Calculated properties

G0W0@ωB97X-D3(BJ)//ωB97X-D3(BJ) run on gaseous Ir(hfac)(cod), name: (1,5-cyclooctadiene)(hexafluoroacetylacetonato)iridium (remark: not checked against measurements) finished: binding energy of occupied level 43 (counted from the highest, with levels of like energy grouped) = 32.7 eV, binding energy of occupied level 44 (counted from the highest, with levels of like energy grouped) = 38.3 eV, binding energy of occupied level 45 (counted from the highest, with levels of like energy grouped) = 41.0 eV